Within the study of a defect (r2SCAN, against HSE06's band edges, with one trapped carrier's self-interaction removed), K on Zn's site in Cs2Zn3S4 (Ibam) is found to have an E_form (mid-gap Fermi level, growth conditions favoring the defect) of 0.55 eV.
H in an interstitial position in ZnBe2Se3 (No. 9) was studied in the study of a defect (r2SCAN, against HSE06's band edges), where its E_form (mid-gap Fermi level, growth conditions favoring the defect) equals 2.37 eV.
Interstitial H in CuGaGe2P4 (I-4) was studied in the study of a defect (r2SCAN+rVV10, against HSE06's band edges), where its E_form (mid-gap Fermi level, growth conditions favoring the defect) equals 1.91 eV.
Antisite Zn on the Ga sublattice in Zn2InGaAl2Sn2N8 (No. 7) was studied in the study of a defect (r2SCAN+rVV10, against HSE06's band edges, with one trapped carrier's self-interaction removed), where its E_form (mid-gap Fermi level, growth conditions favoring the defect) equals 1.16 eV.